[PBE] V2Co2SnSi (P-4m2, no. 115): maximum zone-centre vibrational frequency of the computational cell = 347.5 cm⁻¹, mixing enthalpy with respect to F-43m VCoSi and F-43m VCoSn = 45.56 meV atom⁻¹
[AM05] PdBiSb (P-1, no. 2), (110)-oriented surface, slab thickness = 9.4 Å: electronic density of states near the Fermi level (within about 0.2 eV) = 0.513 states/eV per atom
[PBE+D3] Ga4P2AsSb (R3m, no. 160), (11-20)-oriented surface, slab thickness = 10.2 Å: electron affinity = 4.07 eV
[PBEsol] FeMg3S8 (R-3, no. 148), N_S (next to 1 S), dopant: N, 12.5%: unit-cell parameter a = 8.033 Å, length of lattice vector c = 10.15 Å, average distance from the dopant site to its nearest neighbor = 1.694 Å, relative change in volume per atom = -6.558 %
[HSE06@PBE] HfSiO4 (Cmmm, no. 65): calculated direct band gap = 3.767 eV
[PET-MAD-S 1.6+D3(BJ) (machine-learned potential)] BiIn2SbTe6 (Cm, no. 8), 2D form, layer number N = 1: formation energy from the elements = -0.25 eV/atom
[PBE] Mo3Al2C (P4_132, no. 213), B_C, 1 in every 4 substituted (remark: doubtful: it includes the strain energy of another functional's geometry): substitution energy E_sub = -0.16 eV
[PBE] WMoSi4 (C2/m, no. 12): electronic density of states near the Fermi level (within about 0.4 eV) = 0.120 states/eV per atom
[PBE] Y2GeSiO7 (Cm): average distance between Y and its 6 nearest neighbours = 2.286 Å
[PET-OMat-S (machine-learned potential)] CuPt-ordered Ga2PAs (R3m, no. 160), (11-20)-oriented surface, slab thickness = 3.9 Å: specific surface energy = 0.49 J/m2
[PBEsol] GaAl (Cm, no. 8), (010)-oriented surface, slab thickness = 8.9 Å: electronic density of states near the Fermi level (within about 0.2 eV) = 0.463 states/eV per atom
[PBE] CaAl2CGe (P3m1), neutral Ca vacancy, 30-atom cell, from the pure elements: formation energy E_f = 2.10 eV
[PBEsol] Nb2CrMnP2 (Pmn2_1, no. 31), (100)-oriented surface, slab thickness = 5.3 Å: calculated bandgap = 0.00 eV
[HSE06] wurtzite InSb, (10-10)-oriented surface, slab thickness = 4.0 Å: electron affinity = 3.43 eV; vs experimental value: InSb (F-43m): electron affinity = 4.59 eV (300 K)
[PBE] Ca4Sb2Se (P-6m2, no. 187), (11-20)-oriented surface, slab thickness = 12.4 Å: calculated bandgap = 0.88 eV
[PBE] 2H-TaS2: electronic density of states near the Fermi level (within about 0.2 eV) = 0.740 states/eV per atom
[PBE] TaN (P6_3/mmc, no. 194), (10-10)-oriented surface, slab thickness = 10.0 Å: electronic density of states near the Fermi level (within about 0.2 eV) = 0.364 states/eV per atom
[MACE-MPA-0 (machine-learned potential)] In2AlSbAs2 (P3m1), (11-20) surface, 8.7 Å film: specific surface energy = 0.36 J/m2
[PBEsol] Ca2SbCl (P3m1), (11-20) surface, 4.6 Å film: electron affinity = 2.78 eV
[PBE] RuCoNi2Si8 (P4/mmm), Au substituting for Ni, 1 in 4: length of lattice vector c = 5.467 Å, ⟨dNN⟩ (dopant site, 8-fold coordination) = 2.554 Å, relative change in volume per atom = 3.832 %
[r2SCAN] BP, (110)-oriented film, roughly 10 angstroms thick: E_vac − E_VBM = 5.79 eV
[r2SCAN] Zr2N2ClBr (R3m, no. 160), 2D form, N = 3 layers (remark: doubtful): electron affinity = 5.29 eV
[rVV10] SnWS2TeSe (P3m1, no. 156), Te_Sn⁰, vs. pure elements, 24 atoms/cell: formation energy E_f = 0.73 eV
[r2SCAN] CsRbClI (P4mm, no. 99), V_Rb⁰, supercell size: 32 atoms: total magnetization of the cell = 0.998 μB, largest local magnetic moment (spin contribution) = 0.116 μB
[PBEsol] MoGeC2 (P3m1), (11-20) surface, 4.8 Å film: specific surface energy = 1.83 J/m2
[r2SCAN] Cd2ZnTe3 (Imm2, no. 44), (100)-oriented surface, slab thickness = 8.9 Å: average nearest-neighbor distance = 2.676 Å, film thickness (nucleus to nucleus) = 7.294 Å, minimum interatomic distance = 2.590 Å
[r2SCAN] AgAlS2 (P3m1, no. 156), (11-20)-oriented surface, slab thickness = 12.2 Å: electron affinity = 4.05 eV
[PBE] cubic SrSnO3, Li_i⁰, supercell size: 40 atoms: largest displacement of a host atom = 0.381 Å
[PBEsol] GaBNSb (P3m1, no. 156): atomic volume = 15.0 Å³ per atom
[SevenNet-0 (machine-learned potential)] Nb2Cr2CN (P4mm, no. 99): atomic volume = 11.3 Å³ per atom
[vdW-DF-C09] SrAuSi3 (I4mm, no. 107), Ag_Au, 1 in every 5 substituted: electronic density of states near the Fermi level (within about 0.4 eV) = 0.268 states/eV per atom
[B3LYP] Sc2Pb4NbBiO12 (Pmm2, no. 25): calculated bandgap = 2.23 eV